Computed values

Within HISS, tetragonal La5Ag4Sn (P4/mmm) is found to have a calculated energy band gap of 0.0 eV. Within HSEsol, the (010) surface of Sc2Pd2Ge3 (Cmcm) (8.8 Å film) is found to have a calculated energy band gap of 0.0 eV. The (110) surface of ScHfCo2 (P4/mmm) (8.8 Å film) was studied in r2SCAN meta-GGA, where its calculated energy band gap equals 0.0 eV. Mg2NbN3 (C2/c) was studied in DD-r2SCANH, where its calculated energy band gap equals 2.6 eV. cubic TiPdCuIn(110) surface (F-43m) (8.9 Å film) was studied in r2SCAN meta-GGA, where its calculated energy band gap equals 0.0 eV. A (100) thin film of LaTi2Ga4 (about 14 Å thick (on the ordered crystal's own axes), with In for the outermost Ga) was studied in HSE06 hybrid DFT, where its calculated energy band gap equals 0.0 eV. The (001) surface of Sr2Sn (Pnma) (20.0 Å film) was studied in HSEsol, where its calculated energy band gap equals 0.4 eV. Within HSE06 hybrid DFT, trigonal Pt4Ag2Se3S3 (P3m1) is found to have a calculated energy band gap of 0.9 eV. orthorhombic Zr3TaSi2(110) surface (Fmm2) (11.3 Å film) was studied in r2SCAN meta-GGA, where its calculated energy band gap equals 0.0 eV. monoclinic Ni7Si3 (C2/m) was studied in r2SCAN meta-GGA, where its calculated energy band gap equals 0.0 eV. A (010) thin film of HfZr3Nb (about 14 Å thick (on the ordered crystal's own axes), with Ta for the outermost Zr) was studied in HSE03, where its calculated energy band gap equals 0.0 eV. Within HSE06 hybrid DFT, rhombohedral SrMgPd4Sn2(11-20) surface (R-3m) (6.8 Å film) is found to have a calculated energy band gap of 0.0 eV. Within HISS+SOC, orthorhombic Lu2Te3(001) surface (Fddd) (12.6 Å film) is found to have a calculated energy band gap of 1.8 eV. Within HSE06 hybrid DFT, monoclinic PtNiGe2(010) surface (P2_1/m) (5.4 Å film) is found to have a calculated energy band gap of 0.0 eV. Within r2SCAN meta-GGA, hexagonal Mn3Sn(10-10) surface (P6_3/mmc) (4.6 Å film) is found to have a calculated energy band gap of 0.0 eV. tetragonal Nb2Ni (I4/mcm) was studied in GGA-PBEsol, where its calculated energy band gap equals 0.0 eV. trigonal Ti6In2O(10-10) surface (P-3m1) (20.3 Å film) was studied in GGA-PBEsol, where its calculated energy band gap equals 0.0 eV. Within HISS+SOC, a (100) film of NbNiAs (about 9 Å thick, with Sb for the outermost As) is found to have a calculated energy band gap of 0.0 eV. Within HISS, rhombohedral CaZnAsH (R-3m) is found to have a calculated energy band gap of 1.8 eV. Within PBE0, Zn5CdBe2S4Te4 (Cm) is found to have a calculated energy band gap of 2.3 eV. Within HSE06 hybrid DFT, tetragonal V5MnRu4 (P4/mmm) is found to have a calculated energy band gap of 0.0 eV. Within HSE06 hybrid DFT, a (101) thin film of Sc5Cu4Al (about 13 Å thick ({510} on the underlying cubic axes), with Ag for the outermost Cu) is found to have a calculated energy band gap of 0.0 eV. Within HSE06 hybrid DFT, rhombohedral Sc4PtNi3(11-20) surface (R-3m) (4.5 Å film) is found to have a calculated energy band gap of 0.0 eV. beta-HfMo2O8 (C2/c) was studied in evGW@r2SCAN, where its calculated energy band gap equals 5.4 eV.